r²SCAN gives a (100)-oriented surface of SmTiGe [I4/mmm] (4.0 Å thick layer) (remark: doubtful: the cell isn't fully relaxed) a specific surface energy of 1.19 J/m^2.